Relaxed structures from a DFT study of the aqueous cleavage of the Si-N bond of Si(NH2)2-NH in the ring Si(NH2)2NH(SiH2NH)3 (a cluster model of silicon nitride) by HF2⁻; 3 further explicit waters

They can include metastable forms and fragments. Learned potentials proposed many of the starting structures.

The reactants' complex (2 F, 21 H, 6 N, 3 O and 4 Si atoms, charge -1, singlet), relaxed in B3LYP-D4 in a continuum of water:
36
pbc="F F F"
N 2.539 -0.234 0.448
Si 0.872 -0.46 0.224
N 0.325 -1.977 1.094
N 0.56 -0.746 -1.427
Si 1.537 -0.402 -2.809
N 1.718 1.301 -3.042
Si 0.546 2.526 -2.701
N 0.279 2.872 -1.028
Si -0.807 2.08 0.058
N -0.074 0.77 0.91
F -0.884 0.519 3.582
F -2.263 -2.277 0.706
O -2.404 -1.369 -1.706
O -3.08 -0.503 2.516
O 0.62 -1.494 3.894
H 2.883 0.326 1.224
H 3.227 -0.923 0.149
H 0.837 -2.809 0.783
H 0.466 -1.9 2.127
H -0.393 -1.073 -1.64
H 0.831 -1.053 -3.943
H 2.901 -0.974 -2.703
H 2.638 1.624 -3.345
H -0.767 2.085 -3.226
H 1.018 3.757 -3.379
H 1.04 3.384 -0.572
H -1.306 3.018 1.093
H -1.942 1.636 -0.791
H -0.322 0.701 1.916
H -0.714 -2.157 0.938
H -2.627 -0.429 -1.629
H -2.391 -1.706 -0.763
H -2.768 -1.154 1.84
H -2.256 -0.126 2.917
H 0.156 -2.139 4.448
H 0.004 -0.694 3.838

The products' complex (2 F, 21 H, 6 N, 3 O and 4 Si atoms, charge -1, singlet), relaxed in B3LYP-D4 in a continuum of water:
36
pbc="F F F"
N -2.348 -0.413 3.176
Si -2.057 0.075 1.542
N -3.687 1.264 1.682
N -2.782 -0.719 0.168
Si -2.12 -2.03 -0.729
N -0.697 -1.705 -1.659
Si 0.962 -1.965 -1.269
N 1.882 -0.521 -1.058
Si 3.285 0.008 -1.891
N 2.955 1.456 -2.799
F -0.668 -0.932 1.434
F 1.365 1.512 0.994
O -1.217 1.49 1.266
O 1.772 3.287 -0.901
O 2.826 -0.221 2.264
H 2.272 1.378 -3.555
H -3.216 -0.242 3.673
H -3.821 1.812 0.828
H -4.56 0.755 1.85
H -3.687 -0.394 -0.167
H -1.788 -3.186 0.137
H -3.196 -2.43 -1.678
H -0.859 -1.171 -2.516
H 1.653 -2.691 -2.366
H 0.961 -2.824 -0.061
H 1.55 0.136 -0.334
H 3.741 -1.132 -2.729
H 4.387 0.396 -0.973
H 3.77 1.966 -3.148
H 1.608 2.656 -0.154
H -3.584 1.94 2.443
H 2.266 0.456 1.792
H -1.851 -1.211 3.56
H 2.171 2.712 -1.597
H 2.941 -0.925 1.609
H -0.23 1.415 1.166

An intermediate (2 F, 21 H, 6 N, 3 O and 4 Si atoms, charge -1, singlet), relaxed in B3LYP-D4 in a continuum of water:
36
pbc="F F F"
N 2.597 0.754 0.65
Si 1.073 0.447 -0.148
N 0.537 2.329 0.185
N 0.84 0.645 -1.859
Si 0.832 -0.65 -2.999
N -0.337 -1.9 -2.729
Si -0.378 -3.158 -1.544
N -1.029 -2.761 0.01
Si -0.475 -1.754 1.303
N -0.26 -0.093 0.859
F 1.504 -1.233 -0.435
F -0.484 2.221 2.747
O -2.581 0.684 -0.582
O -2.825 2.553 1.596
O 1.803 1.077 3.423
H 3.317 0.043 0.53
H 3.024 1.675 0.561
H 0.283 2.468 1.185
H 1.254 3.015 -0.065
H 0.518 1.543 -2.215
H 2.162 -1.296 -3.098
H 0.502 -0.032 -4.312
H -1.245 -1.711 -3.158
H -1.284 -4.213 -2.069
H 0.993 -3.698 -1.411
H -2.008 -3.034 0.11
H -1.551 -1.779 2.331
H 0.744 -2.336 1.919
H -0.548 0.571 1.586
H -1.95 2.428 2.05
H -0.3 2.578 -0.35
H 2.142 0.89 2.514
H -3.235 -0.028 -0.52
H -2.801 1.931 0.84
H 0.93 1.512 3.249
H -1.765 0.315 -0.152

An intermediate (2 F, 21 H, 6 N, 3 O and 4 Si atoms, charge -1, singlet), relaxed in B3LYP-D4 in a continuum of water:
36
pbc="F F F"
N 1.539 1.756 -0.458
Si 1.248 0.078 -0.862
N 0.392 -0.323 -2.339
N 1.638 -1.205 0.256
Si 0.823 -2.207 1.381
N 0.45 -1.321 2.82
Si 1.12 0.175 3.352
N 0.254 1.426 2.522
Si -1.086 1.155 1.486
N -0.651 0.266 -0.01
F -2.091 1.325 -2.105
F 2.779 -0.081 -1.646
O -1.053 -2.68 -2.144
O -3.353 -0.979 -2.175
O -0.346 3.307 -1.957
H 1.334 2.033 0.501
H 2.483 2.072 -0.677
H 0.984 -0.351 -3.167
H -0.448 0.224 -2.548
H 2.602 -1.507 0.112
H -0.472 -2.725 0.854
H 1.708 -3.371 1.644
H -0.256 -1.732 3.434
H 2.567 0.268 3.046
H 0.941 0.28 4.822
H 0.519 2.4 2.685
H -1.591 2.473 1.052
H -2.158 0.361 2.123
H 0.353 2.824 -1.448
H -0.951 -3.01 -1.238
H -0.453 -1.876 -2.192
H -2.907 -0.092 -2.159
H -2.61 -1.618 -2.158
H -1.211 0.714 -0.774
H -1.054 2.621 -2.062
H -1.044 -0.681 0.028

An intermediate (2 F, 21 H, 6 N, 3 O and 4 Si atoms, charge -1, singlet), relaxed in B3LYP-D4 in a continuum of water:
36
pbc="F F F"
N 2.528 0.842 0.511
Si 1.095 0.35 -0.281
N 0.415 2.188 -0.277
N 0.812 0.224 -1.983
Si 1.214 -1.135 -2.971
N 0.238 -2.55 -2.751
Si -0.082 -3.507 -1.351
N -1.063 -2.764 -0.126
Si -0.681 -1.785 1.223
N -0.327 -0.08 0.802
F 1.604 -1.314 -0.261
F -0.288 1.181 3.197
O -2.313 1.354 -0.18
O -2.772 1.838 2.412
O 0.788 3.36 2.411
H 3.284 0.194 0.705
H 2.766 1.803 0.732
H 0.538 2.67 0.631
H 0.861 2.775 -0.987
H 0.394 1.011 -2.474
H 2.639 -1.502 -2.787
H 1.005 -0.711 -4.38
H -0.444 -2.69 -3.5
H -0.846 -4.685 -1.832
H 1.184 -3.936 -0.721
H -2.067 -2.831 -0.309
H -1.884 -1.708 2.082
H 0.465 -2.301 1.996
H -0.229 0.43 1.724
H -1.882 1.603 2.769
H -0.604 2.16 -0.471
H 0.362 2.525 2.777
H -2.955 0.869 -0.717
H -2.685 1.657 1.43
H 0.151 4.067 2.588
H -1.219 0.4 0.37
